KAlSi3O8 [P-1] / r2SCAN shifted to the HSE06 gap / E_onset (direct absorption, α = 1/μm) 7.77 eV / theoretical E_onset − E_g 0.89 eV / E_onset (direct absorption, α = 10/μm) 8.81 eV / direct-transition absorption coefficient α(589 nm) 0.00 per μm / ideal solar cell efficiency for a 0.5 μm thick absorber with direct absorption only 0.0 %
TiAl12 [Im-3] / DFT (r2SCAN) / interband imaginary permittivity ε″ at 3 eV 19 / interband imaginary permittivity ε″ at 5 eV 4.6
Ba2Au6Sn3 [P-62m] / DFT (r2SCAN) / ΔE_f -0.52 eV/atom
Gd2Ni12As7 [P-6] / DFT (r2SCAN) / ρλ along the worst axis 51.0 ×10⁻¹⁶ Ω m² / spin polarisation of the current -4 %
Zr2Ta2Ru [I4/mmm] / DFT (r2SCAN) / zirconium electric field gradient (V_zz) -2.39 ×10²¹ V/m² / Zr quadrupolar asymmetry parameter η_Q 0.00 / absolute value of the nuclear quadrupole coupling constant of zirconium 10.2 MHz / highest-frequency Zr NQR line 3.05 MHz / tantalum electric field gradient (V_zz) 18.8 ×10²¹ V/m² / Ta quadrupolar asymmetry parameter η_Q 0.00
TlNiPuS3 [Cmcm] / hybrid DFT (HSE06) / theoretical band-gap energy 0.00 eV
Sr2CuGe3 [Fmmm] / DFT (r2SCAN) / absorption cross section per unit volume of a small sphere in water from 400 to 700 nm 11 μm²/μm³ / absorption cross section per unit volume of a small sphere in water from 700 to 1350 nm 5.4 μm²/μm³
Hf4AuInN2 [P-6m2] / DFT (r2SCAN) / mean Bader basin volume V_Bader of Hf 13.8 Å3 / mean Bader basin volume V_Bader of Au 25.3 Å3 / mean Bader basin volume V_Bader of In 25.8 Å3 / mean Bader basin volume V_Bader of N 12.1 Å3
Pb2MnReO6 [I4mm] / r2SCAN+U / mean Mn spin moment together with the spin it induces in its surroundings 5.5 μB / mean Re spin moment together with the spin it induces in its surroundings 0.50 μB
CaMnCoGe2 [I-4m2] / DFT (r2SCAN) / shear modulus of elasticity 54.6 GPa / E 132 GPa / Poisson ratio 0.21 / crystallographic density D_x 5.74 g/cm3 / bulk modulus B 74.4 GPa / universal anisotropy 0.13
Na2NiSi4O10 [P-1] / r2SCAN+U / C11 175 GPa / C12 30.8 GPa / C13 34.3 GPa / C22 62.7 GPa / C23 38.5 GPa / C33 178 GPa
CoMn3O8 [R-3m] / r2SCAN+U / theoretical minimum direct band gap 1.74 eV